First-principles data

Task: estimate the r2SCAN on HSE06 geometries result for C on O's site next to a vacancy of O in HfO2 in Pca21 (charge +3, spin 1/2, on the O site with 3 Hf at a mean 2.10 Å and the O site with 4 Hf at a mean 2.18 Å, about C1 symmetry, nucleus: Hf with 7 O at 2.03 to 2.26 Å, 4.72 Å from the atom with the most spin) (remark: the electron may be partly the host's own).
Answer: local spin population from Voronoi analysis 0.005 electrons

Q: What does RPBE on r2SCAN geometries give for the recoil ejection of Mo from the surface of bare Mo(211) surface (outward normal kick, Mo site with 12 Mo-Mo bonds to the surface, 1.05 Å down from the uppermost atom, 0.97 nm² surface cell at 0 K) (remark: the same calculation in r2SCAN missed its lab check on differences between elements' cohesive energies)?
A: The rigid dissociation energy for loss of neutral Mo (no atoms relaxed) is 7.93 eV.

Task: estimate the r2SCAN+rVV10 result for a C atom (in C11H19O2Ti; bonded to 3 H and C; 2.1 Å above the adsorbate-free surface's top heavy atom; one of 2 alike) of the adsorbed product of the step O-Ti(C5Me5)(OMe)2* + H2O → O-Ti(C5Me5)(OH)(OMe)* + MeOH (earlier: Ti(C5Me5)(OMe)3 binds at O-H and loses OMe as MeOH) on hydroxylated (001) surface of anatase TiO2 with 4.7 terminal OH groups per nm² (θ = 0.78 nm⁻²) (remark: the real surface's full reconstruction is left out; the product may have lower forms).
Answer: C-H bond length (min) 1.09 angstrom, C-H bond length (max) 1.10 angstrom and carbon–carbon bond length 1.49 angstrom

Task: estimate the r2SCAN+rVV10 result for the band of the Si-O stretch of OH bonded to Si (2 modes per cell) at the reacting site before the step O-H* + (O)2Hf(NEtMe)2* → (O)3Hf(NEtMe)* + HNEtMe (earlier: Hf(NEtMe)4 binds at O-H and loses NEtMe as HNEtMe, then the grafted group loses NEtMe as HNEtMe to another O-H) on amorphous SiO2 surface carrying 4.1 × 10¹⁴ OH/cm² (1.5 nm² surface cell) (remark: such values missed their lab check in r2SCAN+rVV10; one small patch, and a learned potential made the glass).
Answer: harmonic freq. (intensity-weighted avg.) 990 1/cm

Task: estimate the HISS result for amorphous indium gallium oxide (1:1 In:Ga) with one O replaced by F (O site originally coordinated by two Ga (1.90, 1.92 Å) and one In (2.24 Å), Fermi level at the CBM, referenced to ½F2 and ½O2) (remark: a learned potential made the glass; not checked against measurements; one site in one model; may include the glass's own relaxation).
Answer: E_form, charge state +1 -0.61 eV

Task: estimate the B3LYP-D4/C-PCM result for the aqueous cleavage of the Si-C bond of SiF3-C≡CH (a cluster model of a low-k film, as made or after a plasma) by acid hydrolysis with H3O⁺ (3 added explicit waters, c(etchant) = 1 mol/L, along the associative path) (remark: this method missed its lab check; probably too high, as the hydronium must stay beside the bond).
Answer: ΔG at 25 °C from the lower to the upper of the two points defining the ωB97M-V barrier 127.7 kJ/mol

Q: What does DD-PBE0 on HSE06 geometries give for a Si–vacancy defect pair (SiIn–VIn) in zinc-blende InP (charge -1, spin 1/2, about C1 symmetry, nucleus: P with 4 In at 2.56 to 2.57 Å, 4.09 Å from the atom with the most spin) (remark: the isotropic part lacks core polarization)?
A: The ³¹P Fermi contact hyperfine constant is 27.1 MHz and the dipolar ³¹P hyperfine coupling T (A∥ = A_iso + 2T) is 16.6 MHz.

Q: What does HSE06 ΔSCF on r2SCAN+rVV10 geometries give for an N atom (in C8H24N4Ta; bonded to 2 C and Ta, and to Zr of the surface; one of 2 alike) of the adsorbed product of the step O-H* + Ta(NMe2)5 → O-Ta(NMe2)4* + HNMe2 on ZrO2(001) (monoclinic, hydroxylated, bridging OH at 7.5 nm⁻²) (θ = 0.93 nm⁻²) (remark: not checked against measurements; the product may have lower forms)?
A: The N 1s BE shift, ref. N bonded to 2 C and Ta in gaseous Ta(NMe2)5, averaged over 5 such atoms is -0.22 eV.

Task: estimate the ωB97X-D3(BJ) result for the reactant complex of the gas-phase ligand exchange Mo((CH3)3CN)2(N(CH3)2)2 + Al(CH3)3 → Mo((CH3)3CN)2(N(CH3)2)(CH3) + Al(N(CH3)2)(CH3)2 (in the singlet electronic state).
Answer: distance between the Mo and N atoms whose bond is broken in the reaction 2.08 angstrom, Mo-N Mayer bond order (bond broken by the reaction) 0.64, distance between the Al and C atoms whose bond is broken in the reaction 1.99 angstrom, Al-C Mayer bond order (bond broken by the reaction) 1.04, Mo–C distance (bond formed in the reaction) 3.63 angstrom and Mayer bond order of the new Mo–C bond made by the reaction 0.04

Task: estimate the PBE0-D3(BJ) on r2SCAN+rVV10 geometries result for the reaction Si-Si + HCl → Si-Cl + H-Si of one molecule with one Si-Si bond in silicon-rich hydrogenated amorphous silicon nitride (SiN:H) with 13% H (modelled as Si52N56H16) (at one 2.43 Å bond picked for a low transition state, with the attacked Si bonded to 3 N and 1 Si, and the leaving Si to 1 H, 2 N and 1 Si at angles of 106°, 110° and 117° to the bond) (remark: barely checked against measurements; the glass is a bond-switching model; probably about 0.2 eV too low, to judge by coupled cluster on molecules; the highest of 2 saddles; the attacked bond doesn't fully break; a higher saddle may lie on the way).
Answer: relative TS energy ΔETS (w.r.t. the gas-phase reactant and guest-free glass) 0.78 eV and ETS − E(lowest state of the molecule beside the bond) 1.28 eV

Task: estimate the r2SCAN result for a N–H defect pair (N_O–H_i) in cubic Sc2O3 in Ia-3 (charge state 0).
Answer: net atomic charge from Bader analysis for one Sc atom 2.1 Å from the center of the defect 2.03 e, average net Bader charge of 2 scandium atoms at a distance of 2.2 Å from the defect centre 2.04 e, net atomic charge from Bader analysis for one O atom 2.3 Å from the center of the defect -1.39 e, net atomic charge from Bader analysis for one O atom 2.7 Å from the center of the defect -1.39 e, net atomic charge from Bader analysis for one Sc atom 2.7 Å from the center of the defect 2.07 e and average net Bader charge of 2 oxygen atoms at a distance of 2.8 Å from the defect centre -1.38 e

Task: estimate the HSE06 on r2SCAN geometries result for an O atom (bonded to 3 In and 1 Zn; 2.97 Å from the defect) at interstitial H (charge +1; as a hydroxyl; nearest metals Zn at 2.4 Å, Zn at 2.4 Å, In at 2.5 Å, In at 2.6 Å and Ga at 2.7 Å) in amorphous In-Ga-Zn-O (In:Ga:Zn = 2:1:2) (remark: such values missed their lab check; a learned potential made the glass; the sign means little, as η is near 1).
Answer: ¹⁷O quadrupolar coupling constant C_Q 1.45 MHz

Task: estimate the r2SCAN result for a Li–Li defect pair (LiAl–LiAl) in wurtzite AlN in P63mc (most stable geometry for each charge state) (remark: the pair may not be bound; not checked against measurements).
Answer: lowest diagonal component of the elastic dipole tensor in its principal axes, for charge state -2 and a Fermi level at the valence band edge (positive if it swells the crystal) -5.8 eV, elastic dipole tensor, middle principal component, q = -2, EF at VBM, positive if the defect expands the lattice 16.8 eV and highest principal component of the elastic dipole tensor, P_max (charge state -2, Fermi level at the valence band maximum, positive for expansion of the host) 20.2 eV

Task: estimate the rev-vdW-DF2 result for Co(CH2CHCH2)* → Co* + CH2CHCH2* on the Co/Si-terminated CoSi2(110) surface.
Answer: r(Co···C) of the scissile bond in the transition structure 2.63 angstrom, magnitude of the imaginary frequency at the transition state in the rigid-slab approximation 64 1/cm, net adsorbate charge at the transition state from Bader analysis -0.35 e and zero-point vibrational energy correction to the forward reaction barrier -0.01 eV

Q: What does HSE06 ΔSCF on r2SCAN geometries give for the nearest metal to an H on metal at an O vacancy holding one H (charge -1; with two electrons trapped on metals) in amorphous In-Ga-Zn-O (In:Ga:Zn = 1:1:2) (remark: not checked against measurements; a learned potential made the glass; some sites may ionize in a larger cell; some sites include a lasting rearrangement of the glass; most sites are probably less stable than at charge +1)?
A: The intersite spread in the chemical shift of the Zn 2p photoelectron binding energy (1σ, restricted to the 18 sites where that atom is Zn) is 0.34 eV.

Task: estimate the HSE06 result for an O vacancy near the interface of amorphous La2O3 on amorphous SiO2 (4.9 Å into the amorphous La2O3 from interface 2, at a site bonded to 4 La) (remark: one site in one model; the glass itself may hold the carrier; the defect moves or rebonds away from this site; a lower structure may be missing; this method missed its lab check; includes rebonding).
Answer: Franck–Condon (vertical) transition level from charge +1 to +2, above Ev of a-La2O3 2.42 eV and ΔQ = (Σ mi ΔR_i²)^½ between charge states +2 and +1 16.2 amu^½ Å